Calculated properties

We ran HSE06+D3(BJ)//r2SCAN+rVV10 on a 6-atom Fe cluster on monolayer WS2 (lowest form found, unreacted with the surface) (remark: the same calculation in r2SCAN+rVV10 missed its lab check; rests on an intact structure that is metastable against reacting with the surface) and found that its energy to split into supported clusters of 4 and 2 atoms is 2.86 eV.
We ran r2SCAN+rVV10 on a 6-atom Zn cluster on Ir(111) (lowest form found, unreacted with the surface) (remark: this method missed its lab check; a larger cell may hold a lower, longer shape) and found that its energy to split into supported clusters of 4 and 2 atoms is 0.72 eV.
We ran HSE06+D3(BJ)//r2SCAN+rVV10 on a cluster of 6 Cu atoms on the bare InP(110) surface (minimum-energy configuration found, non-reacted with the surface) (remark: the same calculation in r2SCAN+rVV10 missed its lab check; may include a change of the surface itself; an atom lies within the surface; includes a change of depth between the clusters; rests on an intact structure that is metastable against reacting with the surface; the flat form isn't level) and found that its energy to split into supported clusters of 4 and 2 atoms is -0.16 eV.